DFT results

r2SCAN predicts that the (100) surface of VNi8 [I4/mmm] (11.1 Å film) (remark: doubtful) has a mean distance to the nearest neighbour of 2.420 Å, a distance between the film's outermost nuclei of 9.761 Å and a shortest distance between two atoms of 2.396 Å. PBEsol predicts that the CdSnGe2O6(010) surface [C2/c] (t_film = 10.0 Å) has a mean distance to the nearest neighbour of 1.840 Å, a distance between the film's outermost nuclei of 9.494 Å and a shortest distance between two atoms of 1.721 Å. PBEsol gives the CrFe5Al4(110) surface [P4/mmm] (t_film = 8.0 Å) (remark: doubtful) a mean distance to the nearest neighbour of 2.413 Å, a distance between the film's outermost nuclei of 6.500 Å and a shortest distance between two atoms of 2.272 Å. r2SCAN gives the Ni3Au2CuSn6(10-10) surface [P-3m1] (t_film = 7.0 Å) a mean distance to the nearest neighbour of 2.557 Å, a distance between the film's outermost nuclei of 5.728 Å and a shortest distance between two atoms of 2.486 Å. r2SCAN gives the (10-10) surface of Y2SnC [P63/mmc] (6.2 Å film) a mean distance to the nearest neighbour of 2.546 Å, a distance between the film's outermost nuclei of 5.462 Å and a shortest distance between two atoms of 2.350 Å. PBEsol predicts that the (001) surface of TiFeP [Pnma] (10.1 Å film) has a mean distance to the nearest neighbour of 2.320 Å, a distance between the film's outermost nuclei of 8.950 Å and a shortest distance between two atoms of 2.222 Å. r2SCAN predicts that the (010) surface of TiSi [Cmmm] (8.3 Å film) has a mean distance to the nearest neighbour of 2.639 Å, a distance between the film's outermost nuclei of 6.183 Å and a shortest distance between two atoms of 2.638 Å. r2SCAN predicts that the Ti4WCo3(110) surface [P4/mmm] (t_film = 8.5 Å) has a mean distance to the nearest neighbour of 2.476 Å, a distance between the film's outermost nuclei of 6.601 Å and a shortest distance between two atoms of 2.350 Å. r2SCAN gives the HfAuAl(11-20) surface [P63/mmc] (t_film = 6.7 Å) a mean distance to the nearest neighbour of 2.698 Å, a distance between the film's outermost nuclei of 4.788 Å and a shortest distance between two atoms of 2.539 Å. HSE06 gives the Rb2HgGeSe4(100) surface [I-4] (t_film = 7.7 Å) a mean distance to the nearest neighbour of 2.650 Å, a distance between the film's outermost nuclei of 6.359 Å and a shortest distance between two atoms of 2.274 Å. r2SCAN predicts that the NiZnAl4(110) surface [I41/amd] (t_film = 6.1 Å) has a mean distance to the nearest neighbour of 2.419 Å, a distance between the film's outermost nuclei of 4.531 Å and a shortest distance between two atoms of 2.374 Å. r2SCAN+D3(BJ) predicts that a nanosheet of vanadium(III) oxide chloride (VOCl) [Pmmn] (2 layers thick) has a mean distance to the nearest neighbour of 2.097 Å, a height between the outermost atoms of 13.17 Å and a mean spacing of the layers of 7.932 Å. r2SCAN gives the Y4Ag3Zn(110) surface [P4/mmm] (t_film = 7.5 Å) a mean distance to the nearest neighbour of 3.046 Å, a distance between the film's outermost nuclei of 5.111 Å and a shortest distance between two atoms of 2.977 Å. PBEsol gives the HfCrP(001) surface [Pnma] (t_film = 11.2 Å) a mean distance to the nearest neighbour of 2.452 Å, a distance between the film's outermost nuclei of 9.831 Å and a shortest distance between two atoms of 2.360 Å. PBEsol predicts that a (010) thin film of SrAg2In5 (around 12 Å in thickness, indices relative to the ordered structure's axes, outermost In exchanged for Tl) has a mean distance to the nearest neighbour of 2.888 Å, a height between the outermost atoms of 11.78 Å and a distance from a replaced site to the nearest atom of the rest of the film of 3.015 Å. PBEsol predicts that a (010) thin film of MgCdZn3Te5 (around 9 Å in thickness, indices relative to the ordered structure's axes, outermost Te exchanged for O) has a mean distance to the nearest neighbour of 2.185 Å, a height between the outermost atoms of 6.290 Å and a distance from a replaced site to the nearest atom of the rest of the film of 1.794 Å. HSE06 predicts that the InAlAsSb(100) surface [Pmn21] (t_film = 15.1 Å) has a mean distance to the nearest neighbour of 2.543 Å, a distance between the film's outermost nuclei of 13.54 Å and a shortest distance between two atoms of 2.399 Å. r2SCAN gives the Sc5Ag4Zn(101) surface [P4/mmm] (t_film = 9.9 Å) a mean distance to the nearest neighbour of 2.864 Å, a distance between the film's outermost nuclei of 9.079 Å and a shortest distance between two atoms of 2.797 Å. r2SCAN gives the ThCd2(10-11) surface [P6/mmm] (t_film = 15.9 Å) a mean distance to the nearest neighbour of 3.051 Å, a distance between the film's outermost nuclei of 14.10 Å and a shortest distance between two atoms of 2.919 Å. r2SCAN gives the (100) surface of Ba3Ge4 [Immm] (8.5 Å film) a mean distance to the nearest neighbour of 2.901 Å, a distance between the film's outermost nuclei of 7.076 Å and a shortest distance between two atoms of 2.447 Å. r2SCAN gives the ScAgSn(11-20) surface [P-6m2] (t_film = 11.7 Å) a mean distance to the nearest neighbour of 2.865 Å, a distance between the film's outermost nuclei of 9.710 Å and a shortest distance between two atoms of 2.684 Å. r2SCAN predicts that the Y3AsS2(10-10) surface [P-3m1] (t_film = 3.4 Å) has a mean distance to the nearest neighbour of 2.627 Å, a distance between the film's outermost nuclei of 3.069 Å and a shortest distance between two atoms of 2.577 Å. PBEsol gives the CoNiCu(110) surface [P4mm] (t_film = 6.9 Å) a mean distance to the nearest neighbour of 2.388 Å, a distance between the film's outermost nuclei of 5.268 Å and a shortest distance between two atoms of 2.306 Å. r2SCAN gives the Hf6ZrTi2(10-10) surface [P6/mmm] (t_film = 12.6 Å) a mean distance to the nearest neighbour of 2.839 Å, a distance between the film's outermost nuclei of 11.39 Å and a shortest distance between two atoms of 2.565 Å.